Calculated properties

formula; space group; system; method; remark; result
Sc4ZrAg5; P4/mmm; (110) surface, 7.1 Å film; r²SCAN; -; density of states N(E) averaged over approximately EF ± 0.2 eV 1.137 states/eV per atom
MgPt₆Bi; No. 123; Co replacing Pt (Co_{Pt}) (next to 4 Mg and 8 Pt), 1 out of 24; r2SCAN+rVV10; -; "density of states N(E) averaged over approximately EF ± 0.4 eV 0.410 states/eV per atom; electron spin polarization in an energy window around EF -4.12 %; net spin magnetization integrated over the cell 3.372 μB; maximum site-projected spin moment 2.208 μB"
Ca₂CuNiSi₄; No. 44; -; HISS; -; "density of states N(E) averaged over approximately EF ± 0.4 eV 0.209 states/eV per atom; mixing energy relative to CaNiSi₂ and CaCuSi₂ in the P63/mmc structure -16.35 meV per atom"
La₂Au₄Ga₃Sb; No. 115; As replacing Sb (As_{Sb}), 1 out of 4; r²SCAN; -; density of states N(E) averaged over approximately EF ± 0.4 eV 0.467 states/eV per atom
kesterite-type Cu₂ZnGeS₄; -; W replacing Ge (W_{Ge}), 1 out of 4; r2SCAN+D3(BJ); -; "net spin magnetization integrated over the cell 2 μB; maximum site-projected spin moment 1.105 μB"
PrPd₂Si₂; No. 139; -; SCAN+rVV10; not the ground state; net magnetization 0.44 μB/atom
Ir2Sn3; C2/c; (010) surface, 12.0 Å film; r²SCAN; -; "average distance from each atom to its closest neighbor 2.579 Å; film thickness (nucleus to nucleus) 10.65 Å; shortest interatomic distance d_min 2.536 Å"
CuP₄; No. 14; -; r2SCAN+D3(BJ)-ATM; -; mean atomic volume 16.5 Å³/atom
ordered GeS₀.₁₂₅Se₀.₇₅Te₀.₁₂₅; No. 1; -; GGA-PBEsol; -; "lattice parameter along the a axis 3.941 Å; lattice constant b 6.989 Å; lattice parameter c 13.57 Å"
ordered MgZn₁.₅Cd₀.₅Hf; No. 69; -; HSE; doubtful: it includes the strain energy of another functional's geometry; mixing energy relative to MgHfZn₂ and MgHfCd₂ in the P4/mmm structure 22.66 meV per atom
ZrCuSn; P31m; neutral Cu interstitial, 27-atom cell; r²SCAN; -; maximum atomic displacement in the host lattice 1.544 Å
ZrRhAs; F-43m; -; PBEsol+DMFT; -; "maximum PM-phase persistent d-shell moment 0.022 μB; maximum equal-time d-shell moment 1.190 μB"